DFT results

When Mg diffusion via vacancies in low clinoenstatite MgSiO$_3$ (ion charge: 2, path: the easiest) is calculated with HSE06 on a learned potential's paths, the diffusion barrier is 1.23 eV. We ran DFT (r2SCAN) on a random alloy of V1.25Nb0.75O5 [C2/c] and found that its volume per atom is 11 Å^3/atom. When a Ge monovacancy (VGe) in Sr$_2$AlGeP [P2$_1$/m, monoclinic] is calculated with r²SCAN+rVV10 with HSE06 band edges (remark: further charges may be stable), the number of unpaired electrons (q = +2) is 0.00, the number of unpaired electrons (q = +1) is 1 and the number of unpaired electrons (q = 0) is 0.00. When the Y-Sc pair (YHf–ScHf) in HfZrO$_4$ [Pc, monoclinic] (ordered arrangement of the alloy atoms) is calculated with DFT (r2SCAN) (remark: the host may rearrange around Sc_Hf–Y_Hf(+2); the host may rearrange around Sc_Hf–Y_Hf(+1)), the (+1/+2) defect level above the top of the valence band is -0.15 eV. We ran DFT (r2SCAN) on a neutral Sn monovacancy (VSn) in Ir$_6$Sn$_5$B$_2$ [P$\bar{6}$2m, hexagonal] (3g site at (0.6, 0, 0.5), under Sn-rich conditions) and found that its defect formation energy is 1.1 eV. We ran hybrid DFT (HSE06) on Sb interstitial migration in monoclinic ZrO$_2$ (-1 charge state) (remark: r2SCAN's value in the smaller cell, where this and the later corrections are taken, differs from the larger cell's by 0.21 eV; this method missed its lab check) and found that its E$_{mig}$ (within the (1 0 0) plane) is 1.69 eV. When a substitutionally disordered alloy of V$_x$Sc$_{1-x}$B$_2$ (x = 0.5) [P6/mmm, hexagonal] is calculated with DFT (r2SCAN), the mean V–B NN distance is 2.38 angstrom and the mean Sc–B NN distance is 2.43 angstrom. When a dilute Hf solute in L12 CrPt3 [Pm-3m] is calculated with DFT (r2SCAN) (remark: it replaces Cr; with a chemical potential of -1.19 eV for the replaced atom), the solution energy relative to the elemental solute is -4.28 eV.